Calculated properties

We ran r²SCAN on B10O2RbSc4Zr2 (P-6m2, hexagonal) and found that its shear elastic modulus is 144 GPa and its Young modulus is 340 GPa.
We ran HSE06 on Ra3Sn2Te6 (R-3c, rhombohedral) and found that its calculated lowest direct bandgap is 1.83 eV, its calculated Eg^SOC is 1.48 eV, its mass per unit volume is 5.64 g/cm^3 and its decomposition energy (negative if stable) is 38 meV per atom.
When GdLuO4Rb2 (P2/m, monoclinic) is calculated with r²SCAN+rVV10, the average volume per atom is 17 Å³/atom.
We ran optB86b-vdW on Bi2O4Pb (Pcc2, orthorhombic) and found that its mass per unit volume is 8.99 g/cm^3 and its decomposition energy (negative if stable) is 30 meV per atom.
When Bi2O5 (C2/c, monoclinic) is calculated with r²SCAN+rVV10, the mass per unit volume is 8.90 g/cm^3, the decomposition energy (negative if stable) is 208 meV per atom, the cohesive energy of the solid is 3.57 eV per atom and the D(EF) is 0.04 per eV per atom.
We ran HSEsol on CCaN3Th3 (Pm-3m, cubic) and found that its net magnetization is 0.0 μB/atom.
When lead thiohypodiphosphate (P2_1/c, monoclinic) is calculated with HSE06 with spin-orbit coupling, the calculated energy gap is 2.7 eV. When Pb2P2S6 (P21/c) is measured, the band gap is 2.57 eV.
When Ga2RhV (P4/nmm, tetragonal) is calculated with r²SCAN, the maximum local magnetic moment is 1.13 Bohr magnetons, the magnetisation μ0M is 0.00 T, the magnitude of the spin polarization at the Fermi level is 0.00 % and the energy advantage of parallel spin alignment over the best alternative arrangement is -11 meV per magnetic atom.
When PrYSiO4Te (Pbcm) is calculated with r²SCAN, the mass per unit volume is 5.94 g/cm^3 and the decomposition energy (negative if stable) is 32 meV per atom.
We ran rev-vdW-DF2 on Bi2LaSe (Cmcm, orthorhombic) and found that its formation energy per atom is -1.0 eV per atom.
We ran r²SCAN+U on O6SnTiV (P4_2nm, tetragonal) and found that its average volume per atom is 11 Å³/atom.
When příbramite (copper antimony diselenide) (Pnma, orthorhombic) is calculated with HSE06, the calculated lowest direct bandgap is 0.73 eV and the calculated Eg^SOC is 0.60 eV. As measured, it has an optical gap of 1.05 eV.
When As2Ge11S52Si13 (P1, triclinic) is calculated with r²SCANh, the calculated energy gap is 1.1 eV.
When an interstitial copper atom in HfLi2Rb2Te4 (C222, orthorhombic) is calculated with r²SCAN+rVV10 (remark: with one Li atom pushed out of its site), the ΔV_rel(Cu_i) is -20.3 Å^3.
When interstitial O in NbB (Pnma) is calculated with r²SCAN, the ΔV_rel(O_i) is 10.5 Å^3 and the change in the cell's net magnetic moment due to a single oxygen interstitial is 0.00 Bohr magnetons.
When YMnFeO4 (C2/m) is calculated with r²SCAN, the decomposition energy (negative if stable) is 28 meV per atom.